First-principles data

(001) ε-InAu3 surface, film thickness 5.1 Å by GGA-PBEsol -> surface energy γ 0.64 J/m^2
GaAl4N5 (I-4), (100) surface, 10.4 Å film by PET-MAD-S 1.6+D3(BJ) (machine-learned potential) -> surface energy γ 4.58 J/m^2
(010) CeSr2O4 surface (#55), film thickness 5.1 Å by HSE06 hybrid DFT -> surface energy γ 0.90 J/m^2
(100) AlScGe surface (#12), film thickness 4.1 Å by GGA-PBEsol -> surface energy γ 1.22 J/m^2
(110) Al5CoIr4 surface (#123), film thickness 4.2 Å by r2SCAN meta-GGA -> surface energy γ 2.31 J/m^2
(110) TiNaCs2Cl6 surface (#225), film thickness 10.9 Å by DFT-LDA (remark: doubtful: it includes the strain energy of another functional's geometry) -> surface energy γ 0.35 J/m^2
Ag3Cu4 (R-3m), (11-20) surface, 6.8 Å film by EAM (force field) -> surface energy γ 1.08 J/m^2
(110) HfCuTlS3 surface (#63), film thickness 7.1 Å by vdW-DF3-opt2 (remark: doubtful: it includes the strain energy of another functional's geometry) -> surface energy γ 0.65 J/m^2
(100) In3Se2 surface (#43), film thickness 6.1 Å by GGA-PBEsol -> surface energy γ 0.30 J/m^2
(10-10) AgF surface (#194), film thickness 10.6 Å by HSE12 (remark: doubtful: it includes the strain energy of another functional's geometry) -> surface energy γ 0.30 J/m^2
VW (Cmmm), (100) surface, 10.7 Å film by SevenNet-0 (machine-learned potential) -> surface energy γ 4.34 J/m^2
(11-20) BiSc2Se surface (#160), film thickness 5.8 Å by PET-OMAD-S (machine-learned potential) -> surface energy γ 0.96 J/m^2
(010) SnCdAsSb surface (#9), film thickness 17.9 Å by HSEsol (remark: doubtful: it includes the strain energy of another functional's geometry) -> surface energy γ 0.53 J/m^2
PbO2 (Pnnm), (010) surface, 12.5 Å film by r2SCAN meta-GGA -> surface energy γ 0.95 J/m^2
(100) Cu2V surface (#139), film thickness 8.8 Å by PET-OMat-S (machine-learned potential) -> surface energy γ 2.06 J/m^2
(100) Al2Pt5Y surface (#139), film thickness 8.1 Å by HSE06 hybrid DFT (remark: doubtful: it includes the strain energy of another functional's geometry) -> surface energy γ 1.84 J/m^2
BaCuTeO6 (P312), (11-20) surface, 5.1 Å film by SG4 (remark: doubtful: it includes the strain energy of another functional's geometry) -> surface energy γ 0.78 J/m^2
(001) CrBr2 surface (#136), film thickness 5.6 Å by GGA-PBEsol -> surface energy γ 0.45 J/m^2
(100) AuKBr3 surface (#12), film thickness 21.5 Å by PET-OMat-S+D3(BJ) (machine-learned potential) -> surface energy γ 0.24 J/m^2
(010) Ag2GeSTe2 surface (#36), film thickness 10.9 Å by DFT-LDA (remark: doubtful: it includes the strain energy of another functional's geometry) -> surface energy γ 0.30 J/m^2
(110) WTaSi4 surface (#123), film thickness 9.1 Å by MS0 (remark: doubtful: it includes the strain energy of another functional's geometry) -> surface energy γ 2.46 J/m^2
(100) PtIr8 surface (#139), film thickness 16.3 Å by HSE12s (remark: doubtful: it includes the strain energy of another functional's geometry) -> surface energy γ 3.37 J/m^2
(0001) CoRu2 surface (#164), film thickness 18.9 Å by PBEsol+SOC -> surface energy γ 2.80 J/m^2
(101) TaLaO4 surface (#88), film thickness 4.9 Å by SevenNet-l3i5+D3(BJ) (machine-learned potential) -> surface energy γ 1.02 J/m^2
Au5Cu (Amm2), (010) surface, 8.5 Å film by HSE06 hybrid DFT (remark: doubtful: it includes the strain energy of another functional's geometry) -> surface energy γ 1.03 J/m^2
(010) La2LiSbO6 surface (#14), film thickness 8.6 Å by MACE-MPA-0 (machine-learned potential) -> surface energy γ 1.05 J/m^2
(11-20) Ba2H3I surface (#164), film thickness 4.4 Å by DFT-LDA (remark: doubtful: it includes the strain energy of another functional's geometry) -> surface energy γ 0.47 J/m^2
(010) HgCdBeTe3 surface (#8), film thickness 8.7 Å by HSE06 hybrid DFT -> surface energy γ 0.18 J/m^2
(010) In2Sc3Se6 surface (#12), film thickness 17.3 Å by HSE06 hybrid DFT (remark: doubtful: it includes the strain energy of another functional's geometry) -> surface energy γ 0.69 J/m^2
(101) Mg2GeSe4 surface (#121), film thickness 5.2 Å by GGA-PBEsol -> surface energy γ 0.20 J/m^2
(0001) ZnPt6La2 surface (#164), film thickness 6.1 Å by GGA-PBEsol -> surface energy γ 1.02 J/m^2
(11-20) PbGeTeO6 surface (#149), film thickness 7.7 Å by N12 (remark: doubtful: it includes the strain energy of another functional's geometry) -> surface energy γ 0.89 J/m^2